Calculated properties

Q: What does PBEsol give for AlP₂Sb (P4̄m2)?
A: The V/N is 24.4 Å³ per atom.

Q: What does r2SCAN+rVV10 give for VWS3Se (P3m1) (on the lattice of TaWS3Se)?
A: The net magnetization is 0.17 μB per atom.

Q: What does MACE-MPA-0 (machine-learned potential) give for AlGaTi₂ (P4/mmm) (+2.25% biaxial strain in the (001) plane, other dimensions held)?
A: The lowest optical phonon frequency at Γ (imaginary shown as negative) is 132.9 cm-1.

Task: estimate the PBE result for yavapaiite-type BaMoO₈P₂ (-0.8% biaxial strain in the (001) plane) (remark: doubtful).
Answer: DOS within ~0.4 eV of E_F 0.236 states/eV per atom and near-E_F spin polarization 99.78 %

Task: estimate the B3LYP result for bismuth orthovanadate (P4/nbm).
Answer: calculated minimum direct band gap 2.622 eV

Q: What does PBE give for AuFeO₇V₂ (C2) (+1.5% biaxial strain in the (001) plane, other dimensions held)?
A: The highest spin moment of any atom is 3.931 μB, the strain energy is 2.151 meV per atom and the ⟨σ_∥⟩ (tension positive) is 2.034 GPa.

Q: What does rev-vdW-DF2 give for GeO₂Sn (P4mm)?
A: The V/N is 16.0 Å³ per atom.

Task: estimate the r2SCAN+D3(BJ)-ATM result for cubic diamond (carbon) (+3% biaxial strain in the (001) plane).
Answer: lowest optical phonon frequency at Γ (imaginary shown as negative) 1250 cm-1, direction-averaged optical dielectric constant 5.881, n_∞ (orientational average) 2.425 and double refraction (n_e − n_o) -0.085
Experiment gives unstrained C (diamond, Fd-3m) an electronic permittivity of 5.9 and a refractive index of 2.38 (295 K, at 3 GHz). Experiment gives unstrained C (graphite, P63/mmc) a size of the birefringence of 0.5 (single crystal).

Task: estimate the PBE+D3(BJ) result for WReS3Te (P3m1).
Answer: formation energy from the elements -0.42 eV per atom

Task: estimate the SevenNet-0 (machine-learned potential) result for GeN₄Sn₂ (Pm).
Answer: Debye characteristic temperature from elastic data 344.7 K

Q: What does PBE give for BiKLi₆O₆ (R3̄m)?
A: The calculated E_g is 1.52 eV.

Q: What does PBEsol give for Bi₂Hf₄KNaO₁₂ (Pmm2) (+1% biaxial strain in the (100) plane)?
A: The unit-cell parameter a is 5.685 Å, the b is 8.290 Å, the lattice parameter c is 5.949 Å, the mass per unit volume is 8.210 g/cm^3, the average nearest-neighbor distance ⟨d_NN⟩ is 2.107 Å and the min. O–1NN distance is 2.012 Å.

Task: estimate the PBEsol result for 27R-carborundum (+1% biaxial strain in the (0001) plane, other dimensions held).
Answer: average nearest-neighbor distance ⟨d_NN⟩ 1.897 Å, min. Si–1NN distance 1.894 Å and longest center-to-vertex distance in the Si coordination polyhedron 1.902 Å

Q: What does BLYP give for Na₆OS₅ (P31m)?
A: The V/N is 23.5 Å³ per atom.

Task: estimate the PBEsol result for N₆Nb₃Ta₂Ti (P3m1) (-1.6% biaxial strain in the (0001) plane).
Answer: V/N 10.2 Å³ per atom

Q: What does HSE06 give for Hf₃S₈Ti (P3̄m1)?
A: The calculated minimum direct band gap is 1.269 eV.